Computed values

formula; space group; theory; total magnetic moment per atom [μ_B/atom]; lab value
CuLi3O22Ta8; No. 146; r2SCANh; 0.00; -
Ni3Pt; No. 194; r2SCAN; 0.70; Ni0.75Pt0.25 (alloy): saturation moment per atom 0.44 μB